- transition state in the aqueous cleavage of the Si-C bond of Si(OSiH3)3-CH3 (a cluster model of a low-k organosilicate) by F⁻ with NH4⁺, 3 further explicit waters, etchant at 1 mol/L, its parts already together, direct path with no adduct; at this point: Si-F forms, Si-C breaks and H transfer: B3LYP-D4/C-PCM Si(central)–C(leaving) bond length 2.284 Å, imaginary frequency (absolute value) 1419 cm⁻¹, forming Si–F bond distance 1.757 Å, angle between the forming bond and the leaving-group bond 177 °